Pb3SnS4 [R-3m] was studied in vdW-DF-cx, where its volume per atom equals 25.4 Å³ per atom.
Y2Cu2Zn [Immm] was studied in TPSS (remark: doubtful: it includes the strain energy of another functional's geometry), where its ΔHf equals -0.25 eV/atom.